Computed values

Q: What does DFT (LDA) give for PtNi2Co3 (P4/mmm)?
A: The density of states within about 0.2 eV of the Fermi level is 1.317 states/eV per atom, the spin polarisation near the Fermi level is -74.10 % and the largest spin moment on one atom is 1.656 μB.

Task: estimate the r2SCAN+D3(BJ) result for BaCu2S2 (I41/amd) (-3% isotropic strain within the (001) plane).
Answer: energy relative to the unstrained cell 11.19 meV/atom and mean in-plane stress, positive in tension -2.624 GPa

Task: estimate the DFT-PBEsol result for TiTaNbIr (F-43m) (-1% biaxial strain in the (001) plane).
Answer: volume 15.6 Å³ per atom

Task: estimate the DFT-r2SCAN result for WNbMoAl (P4mm).
Answer: resistivity at 300 K 40.4 μΩ cm